Calculated properties

Crystal & Case & Method & Shortest bond from the adsorbed P to the surface's P [Å] & Shortest bond from the adsorbed P to the surface's Ga [Å] \\
\hline
adsorbate-free GaP(110) & reaction P2(g) → P2* (adsorption of a growth species), 1.25 nm² cell & r2SCAN+rVV10 & 2.27 & 2.40 \\